## Ti2AuC (P4/nmm)
LDA results
crystal density: 9.66 g/cm³
formation energy with respect to competing phases: 84 meV atom⁻¹
density of states at the Fermi level: 0.44 per eV per atom

## strontium monoxide (P6_3/mmc)
r2SCAN results
crystal density: 5.00 g/cm³
formation energy with respect to competing phases: 151 meV atom⁻¹
E_coh: 5.14 eV atom⁻¹
expt.: SrO (Fm-3m): cohesive energy 240 kcal/mol; SrO (cubic, Fm-3m): density 5.1 g/cm³ (298 K)

## Sn2IrO6 (Pmma)
r2SCAN results
crystal density: 8.36 g/cm³
formation energy with respect to competing phases: 30 meV atom⁻¹
E_coh: 4.94 eV atom⁻¹
density of states at the Fermi level: 0.16 per eV per atom

## wurtzite MgS (P63mc)
r2SCAN results
crystal density: 2.06 g/cm³
formation energy with respect to competing phases: 23 meV atom⁻¹
E_coh: 3.99 eV atom⁻¹
expt.: MgS (Fm-3m): cohesive energy 185 kcal/mol (298 K); MgS (cubic, Fm-3m): density 2.68 g/cm³ (298 K)

## CoPt2Cu (R-3m)
r2SCAN results
crystal density: 15.71 g/cm³
formation energy with respect to competing phases: 60 meV atom⁻¹
E_coh: 5.11 eV atom⁻¹
density of states at the Fermi level: 0.75 per eV per atom

## MgCdS2 (I-42d)
r2SCAN results
crystal density: 3.48 g/cm³
formation energy with respect to competing phases: 16 meV atom⁻¹
E_coh: 3.40 eV atom⁻¹

## NdAsSe (Pnma)
r2SCAN+rVV10 results
crystal density: 6.84 g/cm³
formation energy with respect to competing phases: -85 meV atom⁻¹
density of states at the Fermi level: 0.00 per eV per atom

## KGdHfO4 (Pnma)
r2SCAN results
crystal density: 7.18 g/cm³
formation energy with respect to competing phases: 21 meV atom⁻¹
E_coh: 6.55 eV atom⁻¹

## Ca3GeSe3S (I-4)
r2SCAN+rVV10 results
crystal density: 3.84 g/cm³
formation energy with respect to competing phases: 31 meV atom⁻¹
E_coh: 4.55 eV atom⁻¹

## Bi3Ga4S4 (P312)
rev-vdW-DF2 results
crystal density: 5.55 g/cm³
formation energy with respect to competing phases: 52 meV atom⁻¹

## ZrCu2As2 (P-3m1)
r2SCAN results
crystal density: 7.15 g/cm³
formation energy with respect to competing phases: -8 meV atom⁻¹
E_coh: 4.42 eV atom⁻¹
density of states at the Fermi level: 0.13 per eV per atom

## Gd2Mo3O12 (Ia-3d)
r2SCAN results
crystal density: 3.96 g/cm³
formation energy with respect to competing phases: 55 meV atom⁻¹
E_coh: 6.12 eV atom⁻¹
expt.: Gd2Mo3O12 (phase not stated): density 4.58 g/cm³ (single crystal)

## TlFeO3 (Pnma)
r2SCAN+U results
crystal density: 8.94 g/cm³
formation energy with respect to competing phases: 30 meV atom⁻¹

## CdSc2S4 (Fd-3m)
r2SCAN results
crystal density: 3.51 g/cm³
formation energy with respect to competing phases: -21 meV atom⁻¹
E_coh: 4.81 eV atom⁻¹

## NiCuSi (P6_3/mmc)
r2SCAN results
crystal density: 7.44 g/cm³
formation energy with respect to competing phases: 51 meV atom⁻¹
E_coh: 4.68 eV atom⁻¹
density of states at the Fermi level: 0.23 per eV per atom

## HfMnAs (Pnma)
r2SCAN results
crystal density: 10.71 g/cm³
formation energy with respect to competing phases: 5 meV atom⁻¹
E_coh: 4.92 eV atom⁻¹
density of states at the Fermi level: 0.56 per eV per atom